Calculated properties

| compound | space group | system | theory | remark | gallium-69 contact hyperfine constant [MHz] | axial hyperfine coupling constant b of ⁶⁹Ga (with A∥ = a + 2b) [MHz] |
|---|---|---|---|---|---|---|
| β-Ga$_{2}$O$_{3}$ | No. 12 | Li incorporated on the Ga sublattice paired with Li incorporated on the Ga sublattice, charge -1, spin 1/2, on the Ga site with 4 O at a mean 1.84 Å and the Ga site with 4 O at a mean 1.84 Å, about C2 symmetry, nucleus: Ga with 6 O at 1.94 to 2.10 Å, 1.94 Å from the atom with the most spin, mean of 2 alike | PBEsol on HSE06 geometries | the isotropic part lacks core polarization | -44.4 | 0.64 |
| GaP | - | Cd incorporated on the Ga sublattice paired with O incorporated on the P sublattice, charge -1, spin 1/2, about C3v symmetry, nucleus: Ga with 1 O at 2.05 Å and 3 P at 2.38 to 2.40 Å, with the most spin, mean of 3 alike | PBEsol on HSE06 geometries | this charge is never the stable one; probably depends on the cell's size; the isotropic part lacks core polarization | 556 | 15.6 |
| wurtzite GaN | P63mc | Ca on Ga's site next to Cd on Ga's site, charge +1, spin 3/2, about C1 symmetry, nucleus: Ga with 4 N at 1.92 to 1.96 Å, 1.96 Å from the atom with the most spin, the lower in isotropic coupling's size of 2 such | DFT-HSE06 | a state with opposed spins is lower; the ground state is unsure; the isotropic part lacks core polarization | -32.7 | 0.56 |
| zinc-blende GaAs | F-43m | interstitial W, charge +1, spin 1/2, about C3v symmetry, nucleus: Ga with 4 As at 2.40 to 2.59 Å and 1 W at 2.58 Å, 2.58 Å from the atom with the most spin, mean of 3 alike | r2SCAN on HSE06 geometries | the isotropic part lacks core polarization; in a test radical the isotropic part was over 25% off the all-electron value | -41.5 | -2.21 |